Simulation summary

tetragonal LaIr₂CdBi₂ in P-4m2 was studied in r2SCAN+rVV10, where its ρ equals 11.86 g cm⁻³, its decomposition energy (negative if stable) equals 213 meV atom⁻¹, its cohesive energy (E_coh) equals 4.56 eV atom⁻¹ and its total density of states (TDOS) at EF equals 0.69 per eV per atom.
Within r2SCAN meta-GGA, SrGe2O5 in C2/c is found to have a ρ of 5.40 g cm⁻³, a decomposition energy (negative if stable) of 11 meV atom⁻¹ and a cohesive energy (E_coh) of 5.22 eV atom⁻¹.
In the lab, KHg2 (Imma) shows a density of 7.95 g/cm³ (α, KHg2 type, orthorhombic). Within r2SCAN meta-GGA, orthorhombic KHg₂ in Imma is found to have a ρ of 7.68 g cm⁻³, a decomposition energy (negative if stable) of -15 meV atom⁻¹, a cohesive energy (E_coh) of 0.89 eV atom⁻¹ and a total density of states (TDOS) at EF of 0.54 per eV per atom.
Within r2SCAN meta-GGA, monoclinic MnAl₆C₅ in P2/c is found to have a ρ of 3.35 g cm⁻³, a decomposition energy (negative if stable) of 97 meV atom⁻¹ and a cohesive energy (E_coh) of 5.35 eV atom⁻¹.
When In(OH)3 (dzhalindite, Im-3) is measured, the density is 4.45 g/cm³. Within r2SCAN meta-GGA, rhombohedral In(OH)₃ in R-3 is found to have a ρ of 4.35 g cm⁻³, a decomposition energy (negative if stable) of -25 meV atom⁻¹ and a cohesive energy (E_coh) of 3.92 eV atom⁻¹.
Within r2SCAN+rVV10, SnBi8Se in I4 is found to have a ρ of 9.25 g cm⁻³, a decomposition energy (negative if stable) of 62 meV atom⁻¹, a cohesive energy (E_coh) of 2.69 eV atom⁻¹ and a total density of states (TDOS) at EF of 0.04 per eV per atom.
rhombohedral Re₃Cu₃As₄ in R-3 was studied in r2SCAN meta-GGA, where its ρ equals 10.96 g cm⁻³, its decomposition energy (negative if stable) equals 98 meV atom⁻¹ and its cohesive energy (E_coh) equals 4.55 eV atom⁻¹.
NaCdSb in Pbca was studied in r2SCAN meta-GGA, where its ρ equals 5.34 g cm⁻³ and its cohesive energy (E_coh) equals 2.01 eV atom⁻¹.
Within r2SCAN meta-GGA, Ac2Rh3PdGe4 in P-4m2 is found to have a ρ of 9.63 g cm⁻³, a decomposition energy (negative if stable) of 32 meV atom⁻¹, a cohesive energy (E_coh) of 5.15 eV atom⁻¹ and a total density of states (TDOS) at EF of 0.74 per eV per atom.
As measured, Ca3SiO5 (R3m) has a density of 3.139 g/cm³ (hatrurite, 298 K). Within r2SCAN meta-GGA, rhombohedral Ca₃SiO₅ is found to have a ρ of 3.09 g cm⁻³, a decomposition energy (negative if stable) of 52 meV atom⁻¹ and a cohesive energy (E_coh) of 6.04 eV atom⁻¹.
In experiments on BaCN2 (orthorhombic, Pn21a or Pnma), the density is 3.11 g/cm³ (single crystal, X-ray density, X-ray diffraction). Within r2SCAN+rVV10, orthorhombic BaCN₂ in Pnma is found to have a ρ of 3.83 g cm⁻³, a decomposition energy (negative if stable) of 25 meV atom⁻¹ and a cohesive energy (E_coh) of 5.84 eV atom⁻¹.
Within r2SCAN meta-GGA, triclinic ordered Ge₀.₅Si₀.₅OsS₂ in P1 is found to have a ρ of 7.28 g cm⁻³, a decomposition energy (negative if stable) of 177 meV atom⁻¹ and a cohesive energy (E_coh) of 4.89 eV atom⁻¹.